First-principles data

Crystal	Case	Method	Remark	Result
gaseous TaCl4(OEt)	name: tetrachloro(ethoxo)tantalum	ωB97X-D3(BJ)	-	minimum Ta–Cl distance between central atom and ligand 2.294 Å; largest Ta–Cl separation between centre and ligand 2.345 Å; r(Ta-O) 1.820 Å; smallest angle subtended at tantalum by two bonded chlorine atoms 88 degrees; maximum Cl-Ta-Cl angle 177 degrees; narrowest Cl–Ta–O angle 89 degrees
gaseous TaCl4(NEtMe)	name: tetrachloro(ethylmethylamido)tantalum	ωB97X-D3(BJ)	-	minimum Ta–Cl distance between central atom and ligand 2.312 Å; largest Ta–Cl separation between centre and ligand 2.339 Å; r(Ta-N) 1.897 Å; smallest angle subtended at tantalum by two bonded chlorine atoms 87 degrees; maximum Cl-Ta-Cl angle 165 degrees; narrowest Cl–Ta–N angle 98 degrees
gaseous TaCl5(NMe3)⁻	doublet, anion of: pentachloro(trimethylamine)tantalum	ωB97X-D3(BJ)	-	minimum Ta–Cl distance between central atom and ligand 2.358 Å; largest Ta–Cl separation between centre and ligand 2.425 Å; r(Ta-N) 2.468 Å; smallest angle subtended at tantalum by two bonded chlorine atoms 88 degrees; maximum Cl-Ta-Cl angle 175 degrees; narrowest Cl–Ta–N angle 82 degrees
gaseous TaCl3(NEtMe)⁻	singlet, anion of: trichloro(ethylmethylamido)tantalum	ωB97X-D3(BJ)	a ground state's spin is unsure	minimum Ta–Cl distance between central atom and ligand 2.375 Å; largest Ta–Cl separation between centre and ligand 2.398 Å; r(Ta-N) 1.960 Å; smallest angle subtended at tantalum by two bonded chlorine atoms 92 degrees; maximum Cl-Ta-Cl angle 157 degrees; narrowest Cl–Ta–N angle 94 degrees
gaseous TaCl5(PMe3)⁻	doublet, anion of: pentachloro(trimethylphosphine)tantalum	ωB97X-D3(BJ)	-	minimum Ta–Cl distance between central atom and ligand 2.367 Å; largest Ta–Cl separation between centre and ligand 2.428 Å; r(Ta-P) 2.597 Å; smallest angle subtended at tantalum by two bonded chlorine atoms 89 degrees; maximum Cl-Ta-Cl angle 175 degrees; narrowest Cl–Ta–P angle 77 degrees
gaseous TaCl4(NEtMe)⁺	doublet, cation of: tetrachloro(ethylmethylamido)tantalum	ωB97X-D3(BJ)	the ion is at best metastable	minimum Ta–Cl distance between central atom and ligand 2.225 Å; largest Ta–Cl separation between centre and ligand 2.292 Å; r(Ta-N) 2.142 Å; smallest angle subtended at tantalum by two bonded chlorine atoms 97 degrees; maximum Cl-Ta-Cl angle 155 degrees; narrowest Cl–Ta–N angle 78 degrees
gaseous TaCl3(OiPr)2	-	PBE0-D3(BJ)	-	min. d(Ta-Cl) (central atom–ligand) 2.308 Å; largest Ta-Cl separation between central Ta and a ligand Cl 2.386 Å; Ta-O bond length (central atom to ligand) 1.834 Å; intrinsic atomic orbital (IAO) charge of the central Ta atom 1.56 e; net Bader charge on the Ta center 2.81 e
gaseous TaCl4(NSi2H6)⁺	doublet, cation of: tetrachloro(disilylamido)tantalum	ωB97X-D3(BJ)	-	minimum Ta–Cl distance between central atom and ligand 2.216 Å; largest Ta–Cl separation between centre and ligand 2.300 Å; r(Ta-N) 2.119 Å; smallest angle subtended at tantalum by two bonded chlorine atoms 96 degrees; maximum Cl-Ta-Cl angle 152 degrees; narrowest Cl–Ta–N angle 77 degrees
gaseous TaCl4(OPh)	name: tetrachloro(phenoxo)tantalum	ωB97X-D3(BJ)	-	minimum Ta–Cl distance between central atom and ligand 2.279 Å; largest Ta–Cl separation between centre and ligand 2.329 Å; r(Ta-O) 1.858 Å; smallest angle subtended at tantalum by two bonded chlorine atoms 89 degrees; maximum Cl-Ta-Cl angle 121 degrees; narrowest Cl–Ta–O angle 88 degrees
gaseous TaCl4(NHEt)	-	PBE0-D3(BJ)	-	min. d(Ta-Cl) (central atom–ligand) 2.292 Å; largest Ta-Cl separation between central Ta and a ligand Cl 2.330 Å; Ta-N bond length (central atom to ligand) 1.929 Å; intrinsic atomic orbital (IAO) charge of the central Ta atom 1.39 e; net Bader charge on the Ta center 2.64 e
gaseous TaCl4(SH)	-	PBE0-D3(BJ)	-	min. d(Ta-Cl) (central atom–ligand) 2.266 Å; largest Ta-Cl separation between central Ta and a ligand Cl 2.305 Å; Ta-S bond length (central atom to ligand) 2.363 Å; intrinsic atomic orbital (IAO) charge of the central Ta atom 1.24 e; net Bader charge on the Ta center 2.52 e
gaseous TaCl3(OiPr)⁻	singlet, anion of: trichloro(isopropoxo)tantalum	ωB97X-D3(BJ)	-	minimum Ta–Cl distance between central atom and ligand 2.372 Å; largest Ta–Cl separation between centre and ligand 2.398 Å; r(Ta-O) 1.873 Å; smallest angle subtended at tantalum by two bonded chlorine atoms 88 degrees; maximum Cl-Ta-Cl angle 178 degrees; narrowest Cl–Ta–O angle 89 degrees